Relaxed structures from a DFT study of Zn on Ga's site at the Ga core of the 90° Shockley partial in GaSb (F-43m)

They can include metastable forms and reference structures, such as a clean host or a free molecule. Learned potentials proposed many of the starting structures, and made any amorphous part.

The defect in the dipole's cell (Ga287Sb288Zn, charge -1), relaxed in r2SCAN:
576
Lattice="21.2393 -21.3152 0.0118 23.7565 21.3152 -0.032 0 0 17.3492" pbc="T T T"
Sb 22.123 -18.208 0.013
Ga 24.6 -17.311 0.011
Sb 24.491 -14.654 0.008
Sb 16.976 -14.634 0.01
Ga 19.487 -13.745 0.013
Ga 26.959 -13.722 0.002
Sb 11.883 -11.092 0.021
Sb 19.444 -11.085 0.011
Sb 26.921 -11.08 0
Ga 21.953 -10.202 0.006
Sb 29.425 -7.566 -0.005
Sb 21.979 -7.543 0.01
Ga 24.487 -6.656 0.003
Ga 31.916 -6.703 0.016
Ga 9.3 -6.621 0.018
Sb 31.963 -4.052 0.016
Sb 9.204 -3.959 0.011
Sb 17.082 -3.971 0.029
Sb 24.604 -3.995 0.004
Ga 4.147 -3.104 0.017
Ga 27.114 -3.099 -0.005
Sb 20.001 -0.467 0.013
Ga 1.232 0.449 0.035
Sb 22.85 3.1 -0.002
Sb 38.351 3.066 0.006
Sb 15.518 3.237 -0.002
Ga 25.371 4.008 -0.004
Ga 40.848 4.022 -0.01
Ga 17.995 4.058 0.003
Sb 33.096 6.606 0.023
Sb 18.065 6.69 0.004
Sb 25.495 6.666 -0.002
Ga 28.016 7.547 0.002
Ga 35.628 7.529 -0.006
Ga 20.548 7.566 -0.003
Sb 20.572 10.213 0.001
Sb 28.059 10.21 -0.002
Ga 15.607 11.045 0.025
Ga 23.058 11.11 -0.008
Ga 30.576 11.097 0.012
Sb 23.021 13.766 -0.01
Sb 30.551 13.766 -0.006
Ga 18.051 14.574 -0.015
Ga 25.513 14.658 -0.012
Sb 25.407 17.315 -0.019
Ga 20.401 18.184 -0.016
Sb 3.773 -0.448 0.098
Ga 8.615 0.421 0.078
Ga 33.07 3.913 0.069
Sb 15.581 13.682 0.067
Ga 34.463 -3.261 0.188
Ga 14.988 0.677 0.375
Sb 34.982 -0.682 0.694
Ga 12.683 0.651 1.34
Sb 37.621 -0.654 1.919
Sb 13.241 -3.856 1.995
Sb 11.883 3.143 2.023
Sb 30.627 -11.103 2.144
Ga 13.154 -6.523 2.09
Zn 15.824 -3.056 2.138
Sb 31.1 -0.497 2.121
Ga 26.268 0.457 2.093
Ga 42.513 0.474 2.14
Ga 7.037 4.049 2.121
Ga 14.291 4.144 2.136
Ga 9.42 7.585 2.096
Ga 24.119 18.195 2.148
Sb 18.39 -18.19 2.178
Ga 20.882 -17.292 2.182
Sb 20.755 -14.641 2.177
Sb 28.193 -14.627 2.152
Ga 15.659 -13.785 2.18
Ga 23.249 -13.755 2.173
Sb 15.653 -11.099 2.171
Sb 23.201 -11.1 2.17
Ga 33.125 -10.289 2.159
Ga 10.617 -10.163 2.193
Ga 18.177 -10.191 2.181
Ga 25.691 -10.204 2.171
Sb 33.112 -7.663 2.164
Sb 25.712 -7.552 2.17
Sb 10.629 -7.472 2.179
Sb 18.2 -7.521 2.187
Ga 28.206 -6.675 2.161
Ga 20.728 -6.649 2.178
Sb 5.453 -3.968 2.195
Sb 20.847 -3.986 2.183
Sb 28.299 -4.018 2.163
Ga 38.002 -3.269 2.168
Ga 30.793 -3.156 2.187
Ga 23.374 -3.097 2.168
Ga 7.965 -3.028 2.23
Sb 16.433 -0.477 2.24
Sb 23.72 -0.447 2.151
Ga 5.09 0.454 2.249
Ga 18.872 0.462 2.202
Sb 4.599 3.098 2.169
Sb 19.154 3.11 2.172
Sb 26.63 3.104 2.152
Ga 36.934 3.865 2.167
Ga 21.643 4.005 2.169
Ga 29.199 3.966 2.16
Sb 29.29 6.64 2.162
Sb 36.886 6.573 2.156
Sb 21.762 6.66 2.167
Sb 14.352 6.755 2.169
Ga 31.835 7.504 2.205
Ga 16.846 7.56 2.175
Ga 24.258 7.564 2.166
Sb 16.853 10.192 2.188
Sb 24.301 10.223 2.165
Sb 31.864 10.197 2.178
Ga 19.327 11.088 2.17
Ga 26.806 11.117 2.164
Sb 19.288 13.734 2.169
Sb 26.785 13.78 2.16
Ga 21.761 14.637 2.16
Ga 29.294 14.682 2.166
Sb 21.651 17.289 2.15
Sb 23.774 20.853 2.159
Ga 35.586 -6.816 2.276
Sb 34.286 3.011 2.292
Sb 35.559 -4.185 2.376
Sb 7.679 -0.363 2.413
Ga 33.545 0.446 2.61
Sb 12.691 -0.393 3.871
Ga 12.083 -2.993 4.201
Sb 41.227 -0.463 4.245
Ga 29.866 0.448 4.242
Ga 38.653 0.454 4.202
Ga 10.679 4.1 4.218
Sb 10.658 6.731 4.25
Sb 22.132 -18.204 4.349
Sb 24.485 -14.658 4.342
Sb 16.972 -14.648 4.342
Ga 19.485 -13.757 4.343
Ga 26.963 -13.77 4.336
Sb 19.447 -11.098 4.34
Sb 26.908 -11.124 4.334
Ga 29.389 -10.255 4.319
Ga 21.955 -10.212 4.339
Ga 14.396 -10.141 4.327
Sb 21.984 -7.554 4.336
Sb 29.379 -7.623 4.329
Sb 14.415 -7.451 4.291
Ga 31.878 -6.851 4.332
Ga 24.486 -6.657 4.336
Sb 31.879 -4.233 4.33
Sb 24.603 -4.001 4.329
Sb 17.021 -3.917 4.328
Ga 27.106 -3.109 4.327
Sb 27.378 -0.454 4.303
Ga 1.252 0.458 4.327
Sb 15.438 3.101 4.28
Sb 22.864 3.101 4.333
Sb 38.32 3.098 4.32
Sb 8.211 3.221 4.323
Ga 17.922 3.985 4.333
Ga 25.387 4.004 4.324
Ga 40.845 4.008 4.307
Sb 18.034 6.639 4.342
Sb 25.511 6.67 4.327
Ga 20.521 7.533 4.334
Ga 35.629 7.514 4.335
Ga 13.129 7.598 4.335
Ga 28.034 7.562 4.327
Sb 13.117 10.221 4.34
Sb 20.558 10.185 4.333
Sb 28.085 10.235 4.327
Ga 23.042 11.093 4.334
Ga 30.608 11.145 4.337
Sb 23.008 13.75 4.33
Sb 30.618 13.832 4.328
Ga 18.051 14.597 4.347
Ga 25.499 14.642 4.326
Sb 25.384 17.297 4.318
Ga 20.408 18.201 4.314
Ga 24.609 -17.306 4.35
Sb 11.884 -11.102 4.353
Ga 16.965 -6.573 4.365
Ga 9.387 -6.499 4.355
Sb 39.215 -4.07 4.362
Sb 9.41 -3.79 4.362
Ga 4.113 -3.118 4.351
Ga 19.585 -3.096 4.356
Sb 3.759 -0.459 4.351
Sb 19.981 -0.445 4.411
Ga 15.186 0.424 4.363
Ga 22.525 0.448 4.359
Sb 30.43 3.063 4.357
Sb 33.091 6.595 4.406
Ga 15.618 11.031 4.366
Sb 15.601 13.658 4.407
Ga 34.288 -3.289 4.541
Ga 33.052 3.899 4.467
Ga 8.801 0.653 4.688
Sb 33.8 -0.695 5.065
Ga 11.089 0.638 5.684
Sb 31.148 -0.67 6.261
Sb 37.664 -0.503 6.434
Ga 42.493 0.457 6.42
Sb 11.823 3.133 6.368
Ga 9.431 7.57 6.439
Sb 18.363 -18.204 6.513
Ga 20.862 -17.308 6.516
Sb 20.742 -14.652 6.516
Sb 28.191 -14.618 6.52
Ga 23.239 -13.769 6.514
Ga 15.707 -13.737 6.509
Sb 15.676 -11.067 6.491
Sb 23.191 -11.112 6.51
Sb 30.631 -11.108 6.485
Ga 33.117 -10.253 6.521
Ga 10.624 -10.163 6.521
Ga 18.201 -10.196 6.511
Ga 25.68 -10.222 6.501
Sb 25.696 -7.572 6.505
Sb 33.107 -7.627 6.529
Sb 10.638 -7.468 6.52
Sb 18.232 -7.539 6.502
Ga 20.753 -6.655 6.507
Ga 28.188 -6.712 6.5
Ga 13.177 -6.546 6.484
Sb 28.25 -4.068 6.502
Sb 5.425 -4.004 6.511
Sb 20.878 -3.997 6.496
Sb 13.227 -3.857 6.471
Ga 30.739 -3.271 6.478
Ga 37.96 -3.168 6.509
Ga 7.921 -3.055 6.504
Ga 23.401 -3.103 6.504
Ga 15.84 -3.023 6.538
Sb 23.748 -0.454 6.513
Ga 26.253 0.476 6.494
Sb 4.6 3.111 6.509
Sb 19.122 3.086 6.505
Sb 26.613 3.12 6.503
Ga 14.307 4.004 6.461
Ga 21.63 3.984 6.497
Ga 29.163 4.006 6.496
Ga 37.04 3.992 6.527
Ga 7.048 4.062 6.518
Sb 21.753 6.646 6.501
Sb 14.328 6.654 6.485
Sb 29.278 6.67 6.505
Sb 36.952 6.66 6.501
Ga 16.814 7.524 6.51
Ga 24.255 7.545 6.497
Ga 31.815 7.547 6.541
Sb 16.84 10.166 6.533
Sb 24.297 10.206 6.499
Sb 31.86 10.228 6.515
Ga 19.322 11.058 6.503
Ga 26.802 11.096 6.497
Sb 19.296 13.704 6.5
Sb 26.772 13.758 6.493
Ga 21.76 14.643 6.496
Ga 29.278 14.652 6.491
Sb 21.654 17.302 6.488
Ga 24.126 18.206 6.487
Sb 23.801 20.869 6.463
Ga 35.593 -6.803 6.58
Sb 35.565 -4.172 6.648
Sb 7.34 -0.438 6.61
Ga 4.861 0.449 6.556
Ga 18.673 0.441 6.574
Sb 34.519 3.064 6.636
Sb 16.072 -0.355 6.728
Ga 35.236 0.491 6.944
Sb 11.076 -0.416 8.199
Ga 11.721 -3.011 8.541
Ga 30.132 0.45 8.544
Sb 14.447 -7.512 8.635
Sb 27.547 -0.457 8.595
Sb 41.385 -0.466 8.626
Ga 38.902 0.438 8.554
Sb 30.47 3.093 8.636
Ga 10.692 4.08 8.556
Sb 10.649 6.708 8.607
Ga 13.132 7.554 8.649
Sb 22.123 -18.209 8.686
Ga 24.6 -17.312 8.685
Sb 24.492 -14.655 8.681
Sb 16.976 -14.636 8.684
Ga 19.489 -13.751 8.688
Ga 26.959 -13.723 8.676
Sb 11.883 -11.092 8.694
Sb 19.448 -11.092 8.685
Sb 26.922 -11.081 8.673
Ga 14.41 -10.188 8.666
Ga 21.957 -10.207 8.681
Ga 29.413 -10.212 8.654
Sb 29.426 -7.566 8.669
Sb 21.985 -7.547 8.681
Ga 24.492 -6.658 8.678
Ga 31.916 -6.703 8.69
Ga 9.307 -6.619 8.689
Ga 16.99 -6.645 8.673
Sb 31.964 -4.052 8.689
Sb 39.205 -4.101 8.654
Sb 9.216 -3.955 8.69
Sb 17.106 -3.985 8.672
Sb 24.611 -3.996 8.676
Ga 4.146 -3.104 8.693
Ga 19.657 -3.112 8.673
Ga 27.119 -3.099 8.669
Sb 20.007 -0.463 8.674
Ga 1.232 0.448 8.709
Ga 22.518 0.452 8.657
Sb 8.272 3.103 8.658
Sb 22.85 3.101 8.671
Sb 38.351 3.065 8.68
Sb 15.516 3.23 8.673
Ga 33.071 3.913 8.744
Ga 25.372 4.009 8.671
Ga 40.849 4.021 8.664
Ga 17.994 4.05 8.673
Sb 33.097 6.607 8.697
Sb 18.063 6.684 8.679
Sb 25.496 6.667 8.673
Ga 28.018 7.548 8.677
Ga 35.629 7.528 8.668
Ga 20.546 7.562 8.671
Sb 13.123 10.181 8.658
Sb 20.571 10.21 8.676
Sb 28.061 10.212 8.673
Ga 15.606 11.045 8.7
Ga 23.057 11.108 8.667
Ga 30.579 11.1 8.686
Sb 15.58 13.682 8.741
Sb 23.02 13.764 8.665
Sb 30.556 13.769 8.67
Ga 18.051 14.574 8.66
Ga 25.512 14.657 8.663
Sb 25.406 17.314 8.656
Ga 20.4 18.184 8.658
Sb 3.773 -0.448 8.773
Ga 8.606 0.423 8.751
Ga 34.463 -3.261 8.862
Ga 14.955 0.665 9.004
Sb 34.982 -0.682 9.368
Ga 12.668 0.653 10.011
Sb 37.621 -0.654 10.594
Sb 13.232 -3.86 10.676
Sb 11.881 3.146 10.696
Sb 28.192 -14.627 10.827
Ga 23.25 -13.758 10.848
Sb 15.653 -11.104 10.845
Sb 23.204 -11.103 10.845
Sb 30.626 -11.103 10.819
Ga 33.124 -10.288 10.834
Ga 25.693 -10.206 10.846
Sb 33.111 -7.662 10.839
Sb 25.716 -7.554 10.844
Ga 28.209 -6.675 10.836
Ga 13.181 -6.547 10.768
Sb 28.303 -4.018 10.837
Ga 38.001 -3.269 10.842
Ga 15.866 -3.052 10.817
Ga 23.392 -3.097 10.842
Sb 31.101 -0.497 10.796
Sb 23.725 -0.446 10.825
Ga 26.274 0.458 10.768
Ga 42.512 0.473 10.814
Sb 4.599 3.097 10.844
Sb 19.145 3.098 10.847
Sb 26.632 3.106 10.827
Ga 36.935 3.863 10.842
Ga 7.036 4.049 10.796
Ga 21.639 3.997 10.844
Ga 29.202 3.968 10.835
Ga 14.29 4.141 10.809
Sb 29.293 6.643 10.837
Sb 36.886 6.572 10.83
Sb 21.759 6.654 10.841
Sb 14.351 6.753 10.843
Ga 9.419 7.584 10.771
Ga 16.845 7.557 10.849
Ga 24.256 7.561 10.841
Sb 24.3 10.221 10.84
Ga 19.326 11.086 10.845
Ga 26.805 11.116 10.839
Sb 19.287 13.733 10.844
Sb 26.785 13.779 10.835
Ga 21.76 14.636 10.835
Ga 29.295 14.683 10.841
Sb 21.649 17.288 10.825
Ga 24.117 18.194 10.822
Sb 23.774 20.853 10.833
Sb 18.39 -18.191 10.853
Ga 20.883 -17.296 10.857
Sb 20.757 -14.645 10.851
Ga 15.66 -13.791 10.854
Ga 10.625 -10.158 10.867
Ga 18.18 -10.208 10.855
Sb 10.638 -7.462 10.854
Sb 18.213 -7.536 10.861
Ga 20.742 -6.659 10.852
Sb 5.456 -3.968 10.869
Sb 20.866 -3.996 10.858
Ga 30.795 -3.156 10.862
Ga 7.968 -3.025 10.905
Sb 16.412 -0.434 10.917
Ga 18.903 0.44 10.876
Ga 5.088 0.453 10.924
Ga 31.838 7.508 10.88
Sb 16.852 10.19 10.863
Sb 31.869 10.203 10.853
Ga 35.585 -6.816 10.951
Sb 34.287 3.011 10.966
Sb 35.558 -4.185 11.05
Sb 7.679 -0.361 11.089
Ga 33.546 0.446 11.285
Sb 12.675 -0.385 12.546
Ga 12.092 -2.982 12.907
Sb 41.227 -0.463 12.92
Ga 29.868 0.448 12.917
Ga 38.652 0.453 12.877
Ga 10.679 4.098 12.896
Sb 10.657 6.729 12.925
Sb 22.132 -18.205 13.025
Ga 24.609 -17.307 13.026
Sb 24.485 -14.658 13.018
Sb 16.973 -14.65 13.017
Ga 19.487 -13.764 13.017
Ga 26.963 -13.771 13.011
Sb 11.884 -11.103 13.029
Sb 19.451 -11.105 13.015
Sb 26.908 -11.125 13.01
Ga 29.389 -10.256 12.994
Ga 14.398 -10.153 13.005
Ga 21.958 -10.216 13.013
Sb 21.99 -7.558 13.014
Sb 29.38 -7.623 13.005
Sb 14.413 -7.461 12.98
Ga 31.879 -6.85 13.008
Ga 24.491 -6.659 13.01
Ga 16.964 -6.607 13.029
Ga 9.391 -6.498 13.034
Sb 31.879 -4.233 13.006
Sb 39.215 -4.071 13.036
Sb 24.61 -4.003 13.006
Sb 17.047 -3.935 13.037
Sb 9.416 -3.788 13.034
Ga 4.112 -3.118 13.024
Ga 19.621 -3.09 13.025
Ga 27.112 -3.109 13.002
Sb 3.759 -0.459 13.026
Sb 27.38 -0.454 12.978
Ga 22.534 0.45 13.034
Ga 1.251 0.458 13.002
Sb 15.437 3.094 12.952
Sb 22.864 3.102 13.009
Sb 30.431 3.064 13.032
Sb 38.32 3.097 12.995
Sb 8.21 3.221 12.999
Ga 17.922 3.979 13.012
Ga 25.388 4.005 12.998
Ga 40.845 4.007 12.982
Sb 18.033 6.635 13.016
Sb 25.512 6.67 13.002
Ga 20.52 7.53 13.008
Ga 35.63 7.513 13.01
Ga 13.128 7.598 13.009
Ga 28.034 7.563 13.001
Sb 13.117 10.221 13.014
Sb 20.556 10.183 13.007
Sb 28.086 10.236 13.002
Ga 15.617 11.031 13.04
Ga 23.041 11.092 13.008
Ga 30.61 11.146 13.011
Sb 23.007 13.748 13.004
Sb 30.621 13.834 13.002
Ga 18.051 14.596 13.022
Ga 25.498 14.641 13
Sb 25.382 17.297 12.992
Ga 20.407 18.201 12.989
Sb 19.986 -0.441 13.1
Ga 15.162 0.418 13.074
Ga 33.054 3.9 13.141
Sb 33.091 6.596 13.081
Sb 15.601 13.658 13.081
Ga 34.288 -3.289 13.216
Ga 8.798 0.653 13.366
Sb 33.8 -0.695 13.74
Ga 11.08 0.635 14.377
Sb 31.149 -0.669 14.937
Sb 11.822 3.131 15.046
Sb 37.664 -0.503 15.109
Ga 42.493 0.457 15.095
Ga 14.306 4 15.137
Ga 9.431 7.569 15.115
Sb 23.801 20.869 15.138
Sb 18.363 -18.204 15.188
Ga 20.862 -17.308 15.192
Sb 20.742 -14.652 15.192
Sb 28.192 -14.618 15.195
Ga 23.239 -13.769 15.189
Ga 15.707 -13.737 15.185
Sb 15.677 -11.068 15.171
Sb 23.191 -11.112 15.188
Sb 30.631 -11.108 15.16
Ga 33.117 -10.254 15.195
Ga 10.624 -10.163 15.198
Ga 18.201 -10.197 15.179
Ga 25.68 -10.222 15.177
Sb 25.695 -7.572 15.182
Sb 33.107 -7.627 15.205
Sb 10.638 -7.468 15.199
Sb 18.232 -7.541 15.177
Ga 20.753 -6.655 15.179
Ga 28.188 -6.712 15.175
Ga 13.177 -6.546 15.175
Sb 28.25 -4.068 15.179
Sb 5.424 -4.004 15.181
Sb 20.879 -3.997 15.18
Sb 13.223 -3.857 15.167
Ga 30.739 -3.271 15.154
Ga 37.96 -3.168 15.185
Ga 7.92 -3.054 15.179
Ga 23.402 -3.103 15.175
Ga 15.836 -3.024 15.248
Sb 23.748 -0.454 15.192
Ga 4.861 0.449 15.232
Ga 26.253 0.476 15.168
Sb 4.6 3.111 15.185
Sb 19.122 3.086 15.184
Sb 26.613 3.12 15.178
Ga 21.629 3.984 15.174
Ga 29.162 4.006 15.171
Ga 37.04 3.992 15.202
Ga 7.048 4.061 15.196
Sb 21.753 6.646 15.176
Sb 14.329 6.651 15.156
Sb 29.278 6.67 15.18
Sb 36.952 6.66 15.177
Ga 16.814 7.523 15.184
Ga 24.255 7.545 15.171
Ga 31.815 7.547 15.216
Sb 16.84 10.166 15.206
Sb 24.297 10.206 15.173
Sb 31.86 10.228 15.19
Ga 19.322 11.058 15.177
Ga 26.802 11.096 15.171
Sb 19.296 13.704 15.174
Sb 26.772 13.758 15.166
Ga 21.759 14.643 15.17
Ga 29.278 14.652 15.164
Sb 21.654 17.302 15.162
Ga 24.126 18.206 15.161
Ga 35.593 -6.803 15.255
Sb 35.565 -4.173 15.323
Sb 7.339 -0.437 15.289
Ga 18.671 0.441 15.266
Sb 34.519 3.064 15.311
Sb 16.071 -0.355 15.422
Ga 35.236 0.491 15.619
Sb 11.083 -0.428 16.885
Ga 38.902 0.438 17.229
Ga 30.13 0.45 17.219
Ga 10.693 4.08 17.235
Ga 14.408 -10.178 17.343
Ga 29.412 -10.212 17.328
Sb 14.451 -7.504 17.322
Ga 16.993 -6.614 17.336
Sb 39.206 -4.101 17.329
Ga 19.621 -3.12 17.341
Ga 11.711 -3.031 17.257
Sb 27.545 -0.457 17.271
Sb 41.385 -0.466 17.301
Ga 22.508 0.451 17.333
Sb 8.274 3.101 17.333
Sb 30.468 3.092 17.311
Sb 10.65 6.708 17.282
Ga 13.133 7.552 17.323
Sb 13.124 10.18 17.331
